First-principles data

Within GAM, LiIn2AsS2 in I-4m2 is found to have a CBM effective mass of 0.12 m_0.
ordered AlP₀.₄As₀.₄Sb₀.₂ in I4̄m2 was studied in DFT-PBEsol (remark: doubtful), where its CBM effective mass equals 0.42 m_0.
Sr₂Cu₂CdO₂Se₂ in I4/mmm was studied in r2SCAN+rVV10, where its CBM effective mass equals 0.18 m_0.
Li₂ZnGeTe₂Se₂ in P1 was studied in DFT-PBEsol (remark: doubtful), where its CBM effective mass equals 0.62 m_0.
CsLiCdS₂ in P3m1 was studied in LDA (VWN), where its CBM effective mass equals 0.20 m_0.
Al4As3Sb in Amm2 was studied in MN15-L (remark: doubtful), where its CBM effective mass equals 0.31 m_0.
scandium vanadate (ScVO₄) in Cmcm was studied in r2SCAN+D3(BJ), where its CBM effective mass equals 1.15 m_0.
Sn₃O₂I₂ in C2/m was studied in rVV10, where its CBM effective mass equals 0.25 m_0.
Li₄BaN₂ in I4₁/amd was studied in DFT-r2SCAN, where its CBM effective mass equals 0.34 m_0.
Sr₆Sb₂AsBr₃ in C2/m was studied in optB88-vdW, where its CBM effective mass equals 0.23 m_0.
Within DFT-r2SCAN, PbAl4Sb4S in R3m is found to have a CBM effective mass of 0.51 m_0.
Within WC, Be₄Se₃O in P4̄3m is found to have a CBM effective mass of 0.37 m_0.
FrScSe₂ in P6₃/mmc was studied in SG4, where its CBM effective mass equals 0.50 m_0.
Within OFR2, RbTlIn2Cl4 in P2/m (remark: doubtful) is found to have a CBM effective mass of 0.39 m_0.
Ag₂SiS₃ in Cmc2₁ was studied in DFT-r2SCAN, where its CBM effective mass equals 0.24 m_0.
MgCdZnSeS₂ in C2 was studied in DFT-r2SCAN, where its CBM effective mass equals 0.19 m_0.